{"compound": "tetragonal NaMn2SbTe", "space_group": "I41md, tetragonal", "method": "r2SCAN", "ρ_calc [g/cm³]": 4.60, "cohesive energy per atom [eV atom⁻¹]": 3.03}
{"compound": "tetragonal RaBaCoF6", "space_group": "I4mm, tetragonal", "method": "r2SCAN", "ρ_calc [g/cm³]": 6.38, "energy above the lowest-energy combination of other phases [meV/atom]": 1, "cohesive energy per atom [eV atom⁻¹]": 5.01}
{"compound": "tetragonal LiYO2", "space_group": "I41/amd", "method": "r2SCAN", "ρ_calc [g/cm³]": 4.16, "energy above the lowest-energy combination of other phases [meV/atom]": 32, "cohesive energy per atom [eV atom⁻¹]": 5.99, "observed": "LiYO2 (phase not stated): density = 4.12 g/cm³"}
{"compound": "tetragonal ThIn", "space_group": "I41/amd, tetragonal", "system": "non-spin-polarized", "method": "r2SCAN", "ρ_calc [g/cm³]": 9.49, "cohesive energy per atom [eV atom⁻¹]": 4.56, "electronic density of states at the Fermi level N(EF) [per eV per atom]": 0.964}
{"compound": "tetragonal Cs2O", "space_group": "I422, tetragonal", "method": "PBE", "ρ_calc [g/cm³]": 4.95, "energy above the lowest-energy combination of other phases [meV/atom]": 197, "cohesive energy per atom [eV atom⁻¹]": 2.30, "observed": "Cs2O (R-3m): cohesive energy = 2.5 eV per atom; Cs2O (anti-CdCl2 type, R-3m): density = 4.6 g/cm³ (powder, directly observed, not X-ray density)"}
{"compound": "marcasite-type RuAs2", "space_group": "Pnnm, orthorhombic", "method": "PBE", "ρ_calc [g/cm³]": 8.09, "energy above the lowest-energy combination of other phases [meV/atom]": -126, "cohesive energy per atom [eV atom⁻¹]": 4.61, "observed": "density = 8.25 g/cm³ (anduoite (marcasite type))"}
{"compound": "monoclinic ZrNI", "space_group": "P21/c, monoclinic", "method": "r²SCAN+D3", "ρ_calc [g/cm³]": 5.26, "energy above the lowest-energy combination of other phases [meV/atom]": -127, "observed": "ZrNI (FeOCl type, Pmmn): density = 5.31 g/cm³ (X-ray density, X-ray powder diffraction)"}
{"compound": "cubic TiPtSi", "space_group": "F-43m, cubic", "method": "r²SCAN+rVV10", "ρ_calc [g/cm³]": 8.97, "energy above the lowest-energy combination of other phases [meV/atom]": 35, "cohesive energy per atom [eV atom⁻¹]": 6.32}
{"compound": "rhombohedral MnNbCl6", "space_group": "R-3, rhombohedral", "method": "r²SCAN+U+rVV10", "ρ_calc [g/cm³]": 3.25, "energy above the lowest-energy combination of other phases [meV/atom]": 65}
{"compound": "tetragonal Cs5Al2F11", "space_group": "P4/mmm, tetragonal", "method": "r2SCAN", "ρ_calc [g/cm³]": 4.71, "energy above the lowest-energy combination of other phases [meV/atom]": 98, "cohesive energy per atom [eV atom⁻¹]": 4.48}
{"compound": "monoclinic ThTaO4Cl", "space_group": "P21/m, monoclinic", "method": "r2SCAN", "ρ_calc [g/cm³]": 7.60, "energy above the lowest-energy combination of other phases [meV/atom]": 31, "cohesive energy per atom [eV atom⁻¹]": 7.10}
{"compound": "K2NaFeO2", "space_group": "P42/mnm", "method": "r2SCAN", "ρ_calc [g/cm³]": 2.57, "energy above the lowest-energy combination of other phases [meV/atom]": 75, "cohesive energy per atom [eV atom⁻¹]": 3.41}
{"compound": "hexagonal Y2Ru3Al", "space_group": "P63/mmc, hexagonal", "method": "PBEsol", "ρ_calc [g/cm³]": 8.05, "electronic density of states at the Fermi level N(EF) [per eV per atom]": 1.11}
{"compound": "Pb6Te5I2", "space_group": "P1", "method": "PBEsol", "ρ_calc [g/cm³]": 7.53}
{"compound": "tetragonal Mn2TeO6", "space_group": "P42/mnm, tetragonal", "method": "PBE", "ρ_calc [g/cm³]": 5.65, "energy above the lowest-energy combination of other phases [meV/atom]": 77, "cohesive energy per atom [eV atom⁻¹]": 4.59, "observed": "density = 5.72 g/cm³ (trirutile, powder, X-ray density)"}
{"compound": "orthorhombic CdFeOCl3", "space_group": "Cmcm, orthorhombic", "method": "r²SCAN+U", "ρ_calc [g/cm³]": 3.94, "energy above the lowest-energy combination of other phases [meV/atom]": 193}